Calculated properties

formula; symmetry; case; theory; remark; result
SnH2F⁻ + H dissociation channel of isolated SnH3F⁻; -; -; ωB97M-V//ωB97X-D3(BJ); not checked against measurements; dissociation energy at 0 K 1.02 eV
transformation of H3PO4 plus Ga(OH)2(NH2)(H2O) into NH3 plus P(O)(OH)2(OGa(OH)2(H2O)) under aqueous conditions; -; 1 M undissociated species in pure water, implicit solvent only; DLPNO-CCSD(T)/CBS//B3LYP-D4 plus ωB97M-V/SMD solvation; checked against only a few measurements; Gibbs energy of reaction at 25 °C 6.1 kJ/mol
gaseous PbBr3; -; name: lead tribromide; ωB97M-V without VV10//ωB97X-D3(BJ); -; dipole moment 2.14 D
gas-phase dissociative ionization e⁻ + Li(MeCp) → Li⁺ + MeCp + 2 e⁻; -; -; PBE0-D3(BJ)//ωB97X-D3(BJ); not checked against measurements; thermochemical threshold energy at 0 K 8.92 eV
GaAs:Cd (F-43m, N_Cd = 8.1×10²⁰ cm⁻³, 3.7% of Ga sites); -; neutral dopants on a regular lattice, r2SCAN cell of the dopant-free crystal, SOC off; TASK on r2SCAN geometries; not checked against measurements; "band velocity relative to the undoped band's (corrected for the array's band folding, at the Fermi surface) 0.96; spectral weight kept by the unfolded band (at the Fermi surface) 83 %; share of the band on Cd (at the Fermi surface) 5.4 %; share of the band on the replaced atom before doping (at the Fermi surface) 1.0 %"
strained Si0.5Ge0.5(001)-(2×1):H, lattice-matched in plane to Si (−2.0%), with the reaction site excluded from the H coverage; -; reaction Si2H6(g) → SiH3* + SiH3* (dissociative adsorption) at the two atoms of one dimer (bare Si and bare Si), 2.36 nm² slab cell; r2SCAN+rVV10; one random arrangement of the alloy; "Si-Si distance at the transition state (a bond that the reaction forms, shorter of two) 2.63 Å; Si-Si distance at the transition state (a bond that the reaction forms, longer of two) 2.84 Å; Si-Si distance at the transition state (a bond that the reaction breaks) 2.48 Å; lower bound on the transition state's imaginary frequency 244 cm-1"
titanium nitride; Fm-3m, no. 225; hydrogen interstitial migration, tunneling neglected; RPBE + harmonic transition-state theory on rescaled r2SCAN geometries and vibrations; not checked against measurements; "log10 of the diffusivity in m²/s (100 °C) -10.5; log10 of the diffusivity in m²/s (400 °C) -8.7; log10 of the diffusivity in m²/s (800 °C) -8.0; activation energy of diffusion (Arrhenius slope at 400 °C) 0.28 eV; log10 of the diffusion prefactor D0 in m²/s (400 °C) -6.6"
SiH4/MgO(100) adsorption system with a bare substrate; -; intact molecule, surface coverage 0.71 nm^-2; HSE06-D3//r2SCAN+rVV10; not checked against measurements; adsorption energy (negative if bound) -0.48 eV
Mo; Im-3m; free-standing 0.67 nm thick (110) film, 3 atomic layers, with 7.1 Cl atoms/nm² adsorbed in an ordered layer on the top face, 300 K, current along [001]; DFT-r2SCAN; "not checked against measurements; the adsorbed atoms are so close that they probably repel and overlap"; "ballistic conductance per width 9.11 G₀/nm; ballistic conductance per cross-sectional area 1.06 ×10¹⁵ S/m²; ratio to the bulk's ballistic conductance per area 0.857; ratio to the bulk's conductivity (at the same constant relaxation time) 0.537; ratio to the clean film's ballistic conductance (along the same crystal direction) 0.711"
Si4O5N2 glass; -; one Kr atom, bottleneck geometry for a single cell: centre to nearest atom of the empty glass 2.1 Å, ring composition 7 Si, 3 N and 4 O, shortest guest–glass separation Kr···O 2.56 Å; r2SCAN on r2SCAN+rVV10 geometries; "not checked against measurements; a learned potential made the glass"; "barrier to permeation (highest point of the easiest path through the glass, relative to the free gas) 3.83 eV; barrier to diffusion (highest point of the easiest path through the glass, relative to the lowest site) 3.39 eV"
CHNH* → CNH* + H* on Co/Si-terminated CoSi(100); -; -; harmonic transition-state theory on optB88-vdW//rev-vdW-DF2; the same calculation in rev-vdW-DF2 missed its lab check on barriers; "log10 of the forward rate constant in s⁻¹ (200 °C) 5.5; log10 of the forward rate constant in s⁻¹ (300 °C) 7.1; log10 of the forward rate constant in s⁻¹ (400 °C) 8.3; log10 of the backward rate constant in s⁻¹ (300 °C, per site at unit coverages) 6.3"
hydroxylated α-Al2O3(0001), with 15.3 bridging OH per nm²; -; "surface O atom (bonded to H and Al, and to Al of the adsorbate; donating 2 H bonds to O; 0.2 Å above the adsorbate-free surface's top heavy atom) beside the adsorbed product of the step O-H* + O-AlMe(OiPr)* → (O)2Al(OiPr)* + CH4 (earlier: AlMe2(OiPr) monomer binds at O-H and loses Me as CH4), coverage 0.73 per nm²"; r2SCAN ΔSCF on r2SCAN+rVV10 geometries; "its lab check passed, but had no case like this; the product may have lower forms"; "core-level O 1s binding energy (from the vacuum level of the adsorbate-free surface, calibrated to one measured line) 536.33 eV; core-level O 1s binding-energy shift (relative to the substrate's own line) 2.09 eV; initial-state part of the O 1s shift (relative to the substrate's own line) 1.44 eV; final-state (screening) part of the O 1s shift (relative to the substrate's own line) 0.65 eV"
SiHCH3/Ni(111) adsorption system; -; -; rev-vdW-DF2; -; "shortest bond from adsorbate Si to surface Ni 2.20 Å; shortest bond from adsorbate H to surface Ni 1.54 Å; C-H bond length within the adsorbate 1.10 Å; C-Si bond length within the adsorbate 1.87 Å; Si-H bond length within the adsorbate 1.81 Å"
transformation of HF plus Si(OH)(OSiH3)3 into SiH3(OH) plus SiF(OH)(OSiH3)2 under aqueous conditions; -; 1 M undissociated species in pure water, implicit solvent only; LC-ωPBE-D3(BJ)/SMD//B3LYP-D4; "checked against only a few measurements; the continuum hydrates HF too weakly"; Gibbs energy of reaction at 25 °C -22.6 kJ/mol
sinoite (disilicon dinitride oxide); -; (V(O)–V(O)) defect complex, charge +1, spin 1/2, about Cs symmetry, nucleus: O with 2 Si at 1.63 to 1.64 Å, 3.61 Å from the atom with the most spin, mean of 2 alike; r2SCAN on HSE06 geometries; "this charge is never the stable one; in a test radical the isotropic part was over 25% off the all-electron value"; "isotropic ¹⁷O hyperfine coupling a -3.85 MHz; axial ¹⁷O hyperfine coupling b (A∥ = a + 2b) -0.41 MHz"
gas-phase reaction SiH2(NMe2)2 → SiH3(NMe2) + MeN=CH2; -; -; transition-state theory on r2SCAN-D4//PBE0-D3(BJ); not checked against measurements; "log10 of the high-pressure rate constant in s⁻¹ (200 °C) -17.5; log10 of the high-pressure rate constant in s⁻¹ (300 °C) -12.2; log10 of the high-pressure rate constant in s⁻¹ (400 °C) -8.4"
aqueous-phase HF2⁻ attack cleaving the Si–O linkage of a Si(OH)3-OB(OH)2 cluster representing borosilicate glass; -; explicit solvation by 3 further H2O, 1 mol dm⁻³ etchant, associative mechanism as an alternative to the lowest route found; LC-ωPBE-D3(BJ)/SMD//B3LYP-D4; this method missed its lab check; Gibbs energy barrier at 25 °C (largest rise from the reactants or any minimum reached first) 41.5 kJ/mol
wurtzite Al0.75Sc0.25N with Ga on 16.7% of the cation sites; -; (0001) film at +1% biaxial strain, one quasi-random Al28Sc12Ga8N48 cell, uniform polarization reversal through the layered hexagonal structure; DFT (LDA); -; spontaneous polarization (half the charge switched along c) 113.4 μC/cm²
HF adsorbed on an α-cristobalite SiO2(101) slab carrying 4.9 F per nm²; -; intact molecule, surface coverage 0.61 nm^-2; rev-vdW-DF2//r2SCAN+rVV10; not checked against measurements; adsorption energy (negative if bound) -0.19 eV
amorphous indium gallium zinc oxide with an atomic ratio of In:Ga:Zn = 2:1:1; -; "O vacancy (charge +1; the missing O was bonded to 4 In; nearest metals In at 1.9 Å, In at 2.3 Å, In at 2.5 Å, In at 2.7 Å and In at 3.6 Å)"; DFT-HSE06; "not checked against measurements; a learned potential made the glass"; energy relative to the mean of the two neighbouring charge states (positive if this form is never stable) 0.49 eV
HfO2 in the tetragonal P42/nmc phase with 6.25% aluminum and 6.25% niobium substitution on the cation sublattice; -; stress-free, Hf28Al2Nb2O64 SQS supercell, one configuration; DFT (LDA); "not checked against measurements; the tetragonal cell is distorted, and is tetragonal only on average; the cell is held, and may deform if free; the atoms moved further after the cell was relaxed, which leaves some stress"; mean optical permittivity 5.18
epsilon1-copper germanide; Pmmn, no. 59; (010) top surface, current along [100], single crystal, fully diffuse surfaces, setting with a < b; r2SCAN + a Boltzmann size-effect model; "not checked against measurements; its bulk resistivity comes from a calculation that missed its lab check"; "thin-film resistivity at 295 K (5 nm thick) 13.7 μΩ cm; thin-film resistivity at 295 K (10 nm thick) 10.0 μΩ cm; thin-film resistivity at 295 K (20 nm thick) 8.01 μΩ cm"
monoclinic ZrO2(010) between TiN(001) electrodes with 5.5 more O per nm²; -; "O atom (bonded to 3 Ti at 1.88 to 2.05 Å; bonded to the added Ti; 1.8 Å into the monoclinic ZrO2(010) from the electrode's outer plane) at Ti on Zr's site (3.0 Å into the monoclinic ZrO2(010) from the electrode's outer plane) in a stack"; LAK ΔSCF on r2SCAN geometries; "atoms' shifts narrowly missed their lab check; one small model of the interface"; core-level O 1s binding-energy shift (relative to the same atom without the defect) 0.22 eV
an extra Cu atom in porous organosilicate glass (SiCOH) with two methyl groups to three Si; -; mean over cells' lowest sites; DD-PBE0 on r2SCAN geometries; "not checked against measurements; the glass is a bond-switching model"; "transition level above valence band (+2/+1) 2.90 eV; transition level above valence band (+1/0) 7.22 eV; transition level above valence band (0/-1) 7.26 eV"
amorphous indium gallium zinc oxide with an atomic ratio of In:Ga:Zn = 3:2:1; -; "In atom (bonded to 5 O; 3.47 Å from the defect) at interstitial H (charge -1; as H on metal; nearest metals In at 1.9 Å, In at 1.9 Å, Zn at 2.7 Å, In at 3.2 Å and In at 3.3 Å)"; DFT-r2SCAN; "not checked against measurements; a learned potential made the glass; usually not the lowest form at this charge; without the cell's charged background, about 0.2 eV higher per unit of positive charge; with the core hole its sign may differ"; "initial-state In 1s binding-energy shift (relative to its element's mean in the defect-free film) -0.13 eV; initial-state In 1s binding-energy shift (relative to the same atom without the defect) -0.10 eV"
InGaZnO4 (amorphous, low density, 5.53 g/cm³); -; "Ga atom (neighbours O at 1.82, 1.86 and 1.86 Å; H at 1.58 Å; nearest metal Zn at 3.13 Å; 1.58 Å from the defect) at an O vacancy holding one H (charge 0; as H on metal; the missing O was bonded to 1 In and 2 Ga; nearest metals Ga at 1.7 Å, In at 2.3 Å, Ga at 2.5 Å, Ga at 3.5 Å and Zn at 3.6 Å)"; LAK on r2SCAN geometries; "not checked against measurements; a learned potential made the glass; it may ionize in a larger cell; the isotropic part lacks core polarization; this form is never the stable one in HSE06"; "isotropic ⁶⁹Ga hyperfine coupling 97.0 MHz; principal ⁶⁹Ga hyperfine value (smallest in size) 90.0 MHz; principal ⁶⁹Ga hyperfine value (middle in size) 91.0 MHz; principal ⁶⁹Ga hyperfine value (largest in size) 110 MHz"
fcc copper; -; copper-vacancy-assisted migration of copper-site zinc, path: the lowest for long-range travel; DFT-r2SCAN; "a rival form or path lies close; the same calculation in PBEsol missed its lab check"; "lowest principal value of the saddle's elastic dipole less the ground state's orientation average (positive if it expands the crystal) -0.4 eV; middle principal value of the saddle's elastic dipole less the ground state's orientation average (positive if it expands the crystal) -0.1 eV; highest principal value of the saddle's elastic dipole less the ground state's orientation average (positive if it expands the crystal) 5.7 eV"
antipolar orthorhombic (Pbca) HfO2 with Ba on 3.12% of the cation sites and compensating vacancies on 1.56% of the O sites; -; stress-free, one quasi-random Hf31BaO63 cell; r2SCAN+rVV10; -; "effective coordination number of Ba 7.3; mean bond length of Ba 2.612 Å; effective coordination number of Hf 6.7; mean bond length of Hf 2.130 Å; effective coordination number of O 3.3; mean bond length of O 2.129 Å"
ZB indium phosphide; -; Ni(i), μi = μi(pure element) for every species; DFT-HSE06; "a lower state may be missing; a hybrid suits this metal reservoir poorly; not checked against measurements"; "formation energy with Fermi level in mid gap 0.85 eV; most stable charge with Fermi level in mid gap 1 e; formation energy with Fermi level at valence band top (charge +1) 0.14 eV; formation energy with Fermi level at valence band top (charge 0) 1.19 eV"
amorphous In-Ga mixed oxide with a molar In-to-Ga ratio of 2:1; -; "O atom (bonded to 1 In and 2 Ga; to 1 In and 3 Ga without the defect; 3.83 Å from the defect) at interstitial H (charge -1; as H on metal; nearest metals In at 1.9 Å, Ga at 2.4 Å, In at 2.6 Å, Ga at 2.9 Å and In at 3.0 Å)"; LAK on r2SCAN geometries; "such values missed their lab check; a learned potential made the glass; usually not the lowest form at this charge"; quadrupole coupling C_Q of ¹⁷O -2.61 MHz
the aqueous cleavage of the Ge-Si bond of GeH(SiH3)2-SiH3 (a cluster model of SiGe) by HF2⁻; -; 3 further explicit waters, etchant at 1 mol/L, direct path with no adduct; ωB97M-V/C-PCM//B3LYP-D4; this method missed its lab check; "Gibbs energy of the reactant complex relative to the separated reactants (25 °C) 40.3 kJ/mol; Gibbs energy of the transition state relative to the separated reactants (Si-F forms, Ge-F forms, Ge-Si breaks and H transfer, 25 °C) 174.0 kJ/mol; Gibbs energy of the product complex relative to the separated reactants (25 °C) 32.8 kJ/mol"
gas-phase reaction WPhCl5 → WCl5 + Ph; -; -; PBE0-D3(BJ); -; "W-C distance to the leaving ligand in the reactant 2.135 Å; total Wiberg-Mayer bond order to the leaving ligand 0.81; relaxed force constant of the bond that breaks 194 N/m; Bader charge on the leaving ligand in the reactant -0.24 e; electronic dissociation energy to unrelaxed fragments 257 kJ/mol"